Compound; Method; Remark; Harmonic free energy of adsorption at 10 Pa (200 °C) [eV]; Harmonic free energy of adsorption at 10 Pa (300 °C) [eV]; Harmonic free energy of adsorption at 10 Pa (400 °C) [eV]
SiH3N(CH3)2 on the silicon-terminated (021) surface of C49-phase TiSi2 (lattice parameters a < c < b); r²SCAN+rVV10//rev-vdW-DF2; "the same calculation in rev-vdW-DF2 missed its lab check on binding energies; the surface itself rearranges"; 0.09; 0.40; 0.70
SiI3N(CH3)2 adsorbed on Mo/Si-terminated tetragonal MoSi2(110); r²SCAN+rVV10//rev-vdW-DF2; the same calculation in rev-vdW-DF2 missed its lab check on binding energies; -1.31; -1.03; -0.74
HCHO on Mo(321); r²SCAN+rVV10//rev-vdW-DF2; the same calculation in rev-vdW-DF2 missed its lab check on binding energies; -1.57; -1.31; -1.05
C2H4 on Rh(111); RPBE//rev-vdW-DF2; the same calculation in rev-vdW-DF2 missed its lab check on binding energies; 0.66; 0.89; 1.12
H2O adsorbed on Ru(10-15); r²SCAN+rVV10//rev-vdW-DF2; the same calculation in rev-vdW-DF2 missed its lab check on binding energies; 0.06; 0.27; 0.48